Simulation summary

MS-B86bl predicts that YPd (Cmcm) has a computed band gap E_g of 0.0 eV.
r2SCAN+D3(BJ)-ATM gives Ga4Bi3As (R3m) a computed band gap E_g of 0.0 eV.
GW (G₀W₀@r2SCAN) predicts that MnBeZn2O4 (I-42m) has a computed band gap E_g of 2.1 eV.
DFT-HSE06 predicts that Al3GaSiO8 (Cm) has a computed band gap E_g of 6.1 eV.
WC gives Zn2LaSi2 (P4/mmm) (on the lattice of Mg2LaSi2) a computed band gap E_g of 0.0 eV.
HISS gives Pd3SeS5 (R3) a computed band gap E_g of 0.0 eV.
DFT-HSE06 gives CaMg2Te3 (Immm) a computed band gap E_g of 1.7 eV.
LAK gives TaMnIrAl (F-43m) (+1.5% uniaxial strain along [111], other dimensions held) a computed band gap E_g of 0.5 eV.